crystal, space group, theory, result
LaCo4Cu, "P-6m2, #187", r2SCAN with spin–orbit coupling, magnetocrystalline anisotropy constant 1.50 MJ/m³; MAE 0.20 meV per magnetic atom; μ₀H_K 4.8 T; κ (magnetic hardness) 1.75; theoretical (BH)_max 122 kJ/m³
Nb2MnGa3, "R-3m, #166", r2SCAN with spin–orbit coupling, magnetocrystalline anisotropy constant 0.26 MJ/m³; MAE 0.15 meV per magnetic atom
Fe6GaAl5, "Cmmm, #65", r2SCAN with spin–orbit coupling, magnetocrystalline anisotropy constant 0.038 MJ/m³; MAE 0.0060 meV per magnetic atom
NiIr4, "R-3m, #166", r2SCAN with spin–orbit coupling, magnetocrystalline anisotropy constant 2.75 MJ/m³; MAE 1.2 meV per magnetic atom
VIrPt2, P4/mmm, r2SCAN with spin–orbit coupling, magnetocrystalline anisotropy constant 1.60 MJ/m³; MAE 0.58 meV per magnetic atom
Hf3Fe8Al, "R3m, #160", r2SCAN with spin–orbit coupling, magnetocrystalline anisotropy constant -0.10 MJ/m³; MAE -0.013 meV per magnetic atom
YCoGa, "P-62m, #189", r2SCAN with spin–orbit coupling, magnetocrystalline anisotropy constant 0.25 MJ/m³; MAE 0.085 meV per magnetic atom
La2Co3NiAs4, P-4m2, r2SCAN with spin–orbit coupling, magnetocrystalline anisotropy constant -0.10 MJ/m³; MAE -0.10 meV per magnetic atom
Mn2TaTe6, "C2/m, #12", r2SCAN with spin–orbit coupling, magnetocrystalline anisotropy constant 1.28 MJ/m³; MAE 0.98 meV per magnetic atom; μ₀H_K 9.5 T; κ (magnetic hardness) 3.75; theoretical (BH)_max 23 kJ/m³
Y2CoIrGa, "Imm2, #44", r2SCAN with spin–orbit coupling, magnetocrystalline anisotropy constant 0.68 MJ/m³; MAE 0.41 meV per magnetic atom
Fe5Co2, "I4/mmm, #139", r2SCAN with spin–orbit coupling, magnetocrystalline anisotropy constant -0.25 MJ/m³; MAE -0.018 meV per magnetic atom
MgMnHfS4, "Imma, #74", r2SCAN with spin–orbit coupling, magnetocrystalline anisotropy constant 0.017 MJ/m³; MAE 0.015 meV per magnetic atom
SrCuMnS3, "P21/m, #11", r2SCAN with spin–orbit coupling, magnetocrystalline anisotropy constant 0.082 MJ/m³; MAE 0.061 meV per magnetic atom
CuFeSe2, P-42m, r2SCAN with spin–orbit coupling, magnetocrystalline anisotropy constant -0.022 MJ/m³; MAE -0.012 meV per magnetic atom
FeTaO4, "Pnc2, #30", r2SCAN with spin–orbit coupling, magnetocrystalline anisotropy constant 0.30 MJ/m³
Ca2Fe2Co3C4, "Fmmm, #69", r2SCAN with spin–orbit coupling, magnetocrystalline anisotropy constant 0.023 MJ/m³; MAE 0.0057 meV per magnetic atom
CoPt5, "C2/m, #12", r2SCAN with spin–orbit coupling, magnetocrystalline anisotropy constant 1.13 MJ/m³; MAE 0.63 meV per magnetic atom; μ₀H_K 5.6 T; κ (magnetic hardness) 2.36; theoretical (BH)_max 51 kJ/m³
Hf3Ti3In2, "Immm, #71", r2SCAN with spin–orbit coupling, magnetocrystalline anisotropy constant 0.11 MJ/m³; MAE 0.037 meV per magnetic atom
BaMn2Se3, "Cmcm, #63", r2SCAN with spin–orbit coupling, magnetocrystalline anisotropy constant 0.055 MJ/m³; MAE 0.025 meV per magnetic atom
V2FeNiIr2Al2, "P-4m2, #115", r2SCAN with spin–orbit coupling, magnetocrystalline anisotropy constant 0.68 MJ/m³; MAE 0.11 meV per magnetic atom; μ₀H_K 8.2 T; κ (magnetic hardness) 4.42; theoretical (BH)_max 9 kJ/m³
ScCoRuAl, "F-43m, #216", r2SCAN with spin–orbit coupling, magnetocrystalline anisotropy constant 0.33 MJ/m³; MAE 0.12 meV per magnetic atom
CaFe2Ga3, "Cmcm, #63", r2SCAN with spin–orbit coupling, magnetocrystalline anisotropy constant 0.015 MJ/m³; MAE 0.0048 meV per magnetic atom
Fe2Pd8Pt, C2/m, r2SCAN with spin–orbit coupling, magnetocrystalline anisotropy constant 0.33 MJ/m³; MAE 0.17 meV per magnetic atom; μ₀H_K 1.2 T; κ (magnetic hardness) 0.91; theoretical (BH)_max 99 kJ/m³
Co2CrGa, "P4/mmm, #123", r2SCAN with spin–orbit coupling, magnetocrystalline anisotropy constant -0.024 MJ/m³; MAE -0.0023 meV per magnetic atom
MnRh4Al5, "P4/mmm, #123", r2SCAN with spin–orbit coupling, magnetocrystalline anisotropy constant 0.46 MJ/m³; MAE 0.38 meV per magnetic atom; μ₀H_K 4.7 T; κ (magnetic hardness) 3.06; theoretical (BH)_max 12 kJ/m³
Nb2FeRu5B2, "P4/mbm, #127", r2SCAN with spin–orbit coupling, magnetocrystalline anisotropy constant 0.22 MJ/m³; MAE 0.18 meV per magnetic atom
MnPd3In2, "P4/mmm, #123", r2SCAN with spin–orbit coupling, magnetocrystalline anisotropy constant -0.22 MJ/m³; MAE -0.14 meV per magnetic atom
CrIr2Pd, "R-3m, #166", r2SCAN with spin–orbit coupling, magnetocrystalline anisotropy constant 0.61 MJ/m³; MAE 0.22 meV per magnetic atom
Cs2EuBr4, "I4/mmm, #139", r2SCAN with spin–orbit coupling, magnetocrystalline anisotropy constant 0.13 MJ/m³; MAE 0.24 meV per magnetic atom
Sc2CoAs2, "P63/mmc, #194", r2SCAN with spin–orbit coupling, magnetocrystalline anisotropy constant 0.056 MJ/m³; MAE 0.031 meV per magnetic atom
FeNbO4, "C2/m, #12", r2SCAN with spin–orbit coupling, magnetocrystalline anisotropy constant 0.14 MJ/m³; MAE 0.067 meV per magnetic atom
YMg6Ti, "P4/mmm, #123", r2SCAN with spin–orbit coupling, magnetocrystalline anisotropy constant 0.0018 MJ/m³; MAE 0.0021 meV per magnetic atom